DFT results

- Ge₅P₁₂Te₅ (space group Pm): HSE06 computed band gap Eg 0.00 eV